Computed values

Rh4Co (space group C2/m) by PBEsol -> magnetic moment 0.4 μB/atom
TiNi6Ge6 (space group P6/mmm), (10-11) face, d_slab = 7.5 Å by LDA -> magnetic moment 0.0 μB/atom
Fe2Co3Ni2 (space group R3m), (11-20) surface, 3.7 Å film by optPBE-vdW -> magnetic moment 1.8 μB/atom
Mn3Ge (space group Pm-3m) by rev-vdW-DF2 -> magnetic moment 1.2 μB/atom [expt.: Mn3Ge (D0_22, I4/mmm): saturation moment per atom 0.23 μB (298 K, composition Mn3.4Ge)]